Calculated properties

monoclinic IrOsS₄ in P2/m
functional: rVV10
smallest first-neighbour distance of osmium: 2.394 angstrom
distance from osmium to the furthest atom in its first coordination sphere: 2.406 angstrom